* Al7P2As3Sb2 (R3m): r2SCAN meta-GGA (remark: without LO-TO splitting) maximum zone-center phonon frequency (no LO-TO splitting) 447 cm^-1
* ordered Rb0.5K0.5LiSe (#99): DFT (PBEsol) (remark: without LO-TO splitting) maximum zone-center phonon frequency (no LO-TO splitting) 364 cm^-1